Ba2Sr3Pd [Immm, #71], (100) surface, thickness t = 8.8 Å / HSEsol / calculated electronic band gap 0.0 eV